{"formula": "titania (TiO₂)", "sg": "P6₂22", "case": "-2% equibiaxial strain in (101̄0)", "observed": "unstrained TiO2 (anatase, I41/amd): electron mass 1 m_e (approximate)", "xc": "DFT (PBE)", "electron band mass [m₀]": 1.20}
{"formula": "NaBS2", "sg": "P21/c", "case": "+0.75% biaxial strain in the (001) plane", "xc": "DFT (PBEsol)", "remark": "doubtful", "electron band mass [m₀]": 1.00}
{"formula": "Ga2AlPAs2", "sg": "Imm2", "case": "+1% biaxial strain in the (001) plane, other dimensions held", "xc": "mBJ", "electron band mass [m₀]": 0.12}
{"formula": "GeSiO₄", "sg": "C222₁", "case": "ε = +2% along [001], all other strain components zero", "xc": "DFT (PBEsol)", "electron band mass [m₀]": 0.53}
{"formula": "tin tetrafluoride (SnF₄)", "sg": "I4/mmm", "case": "(001) plane strained biaxially by +1.6%, remaining dimensions unchanged", "xc": "rev-vdW-DF2", "electron band mass [m₀]": 0.59}
{"formula": "ZrHfCl₈", "sg": "P1̄", "case": "-2.4% equibiaxial strain in (100)", "xc": "optB88-vdW", "remark": "doubtful", "electron band mass [m₀]": 4.52}
{"formula": "SbTaO₄", "sg": "Cmmm", "xc": "DFT (PBE)", "electron band mass [m₀]": 0.46}
{"formula": "Pb2SnTiO6", "sg": "R3m", "xc": "DFT (PBEsol)", "electron band mass [m₀]": 0.85}
{"formula": "3R-MoSSe", "sg": "R3m", "case": "ε = +2% along [112̄0], all other strain components zero", "xc": "rev-vdW-DF2", "remark": "doubtful", "electron band mass [m₀]": 0.70}
{"formula": "Ti₂HfSiO₈", "sg": "Pmmm", "case": "2.5 GPa", "xc": "DFT (PBE)", "electron band mass [m₀]": 0.88}
{"formula": "cubic lead zirconium oxide", "sg": "Pm3̄m", "xc": "DFT (PBE)", "electron band mass [m₀]": 0.28}
{"formula": "smithsonite (zinc(II) carbonate)", "case": "+0.8% equibiaxial strain in (0001)", "xc": "DFT (PBEsol)", "electron band mass [m₀]": 0.66}
{"formula": "BiPb₂ScO₆", "sg": "Fm3̄m", "xc": "DFT (PBE)", "electron band mass [m₀]": 0.44}
{"formula": "defect chalcopyrite cadmium gallium telluride", "case": "-2% equibiaxial strain in (100)", "xc": "DFT (PBEsol)", "electron band mass [m₀]": 0.30}
{"formula": "magnesium zirconium trioxide (MgZrO₃)", "sg": "P4mm", "xc": "DFT-LDA", "remark": "doubtful: it relaxed to a cell whose proportions differ from the given one's by over 8%", "electron band mass [m₀]": 0.42}
{"formula": "Pb₂AsTaO₆", "sg": "Amm2", "xc": "DFT (PBEsol)", "electron band mass [m₀]": 0.42}
{"formula": "ZrHfSr₂O₆", "sg": "Pmm2", "xc": "DFT (PBE)", "electron band mass [m₀]": 0.58}
{"formula": "Al₂Zn₃O₆", "sg": "R3m", "xc": "DFT (PBE)", "electron band mass [m₀]": 0.30}
{"formula": "PtTiCa₂O₆", "sg": "C2/m", "case": "-0.5% equibiaxial strain in (010)", "xc": "DFT (PBEsol)", "electron band mass [m₀]": 0.82}
{"formula": "MoW₂O₉", "sg": "Cmmm", "case": "-0.8% uniaxial deformation along [001]", "xc": "DFT (PBE)", "remark": "doubtful: the gap is so narrow that the bands may be inverted", "electron band mass [m₀]": 0.23}
{"formula": "H₄SnN₂F₂", "sg": "C2/m", "case": "[001], [010] shear strain component = +1.5%", "xc": "GLLB-SC", "electron band mass [m₀]": 0.47}
{"formula": "AlNa₃CSe", "sg": "Ima2", "case": "-1% equibiaxial strain in (001)", "xc": "WC", "electron band mass [m₀]": 0.17}
{"formula": "GaLu₃O₆", "sg": "R3", "case": "in the unit cell of In₃GaO₆", "xc": "DFT (PBE)", "electron band mass [m₀]": 0.38}
{"formula": "h-boron nitride", "case": "-1% equibiaxial strain in (0001)", "xc": "GFN1-xTB (tight binding)", "electron band mass [m₀]": 0.71}